* Si3N4 (amorphous, surface NH2: 4.3 nm⁻², surface NH: 4.3 nm⁻²), etch step (*N)3Si(OH) + H2O(g) → (*N)2Si(OH)2 + *NH (H2O breaking the Si-N back bond, with a neighbouring group of the surface as the proton's relay), fourfold-coordinated Si, initially 1.65 Å from O and 1.73/1.78/1.79 Å from its N neighbors, 1.73 Å bond dissociates, 1.16 nm² simulation cell: HSE06-D3(BJ)//r2SCAN+rVV10 (remark: its edge-sharing tetrahedra may be unusually reactive; one patch of a glass that a learned potential made; one site of one small amorphous model; the surface is metastable, as it has a lower form) theoretical gap of the thin slab with its surface states (with the products adsorbed) 4.48 eV
* amorphous Si2N2O surface with 1.7 NH2/nm², 3.4 OH/nm² and 3.4 NH/nm², etch step (*NH)(*O)SiF2 + HF(g) → (*NH)SiF3 + *OH (HF breaking the Si-O back bond; once the site has reacted with 1 HF), at the Si initially bonded to F at 1.58 and 1.60 Å, O at 1.62 Å and N at 1.68 Å, breaking its 1.62 Å bond, 1.18 nm² cell: HSE06-D3(BJ)//r2SCAN+rVV10 (remark: its edge-sharing tetrahedra may be unusually reactive; one patch of a glass that a learned potential made; one site of one small amorphous model; the surface is metastable, as it has a lower form) theoretical gap of the thin slab with its surface states (with the products adsorbed) 5.25 eV
* Ge(111), with one H on each top Ge atom, etch step (*Ge)2Ge(OH)2 + HF(g) → (*Ge)GeF(OH)2 + *GeH (HF breaking the Ge-Ge back bond; once the site has reacted with 1 H2O), 1.25 nm² cell: HSE06-D3(BJ)//r2SCAN+rVV10 (remark: its k-points omit Γ, so the gap may be too wide) theoretical gap of the thin slab with its surface states (before the step) 1.88 eV, highest occupied level of the slab (before the step, relative to vacuum) -5.02 eV, lowest unoccupied level of the slab (before the step, relative to vacuum) -3.14 eV, theoretical gap of the thin slab with its surface states (at the transition state) 1.81 eV, theoretical gap of the thin slab with its surface states (with the products adsorbed) 1.89 eV
* otherwise adsorbate-free Si(001)(2×1) whose topmost atomic layer is Ge, reaction BCl* → B* + Cl* (decomposition of an adsorbed fragment; the group's Cl moves to a surface Ge atom that is two bonds from its site) bridging the two atoms of one dimer (Ge and Ge), cell area 2.36 nm²: r2SCAN+rVV10 (remark: its k-points omit Γ, so the gap may be too wide; the reference surface isn't in its lowest form) theoretical gap of the thin slab with its surface states (before the step) 0.73 eV, theoretical gap of the thin slab with its surface states (at the transition state) 0.91 eV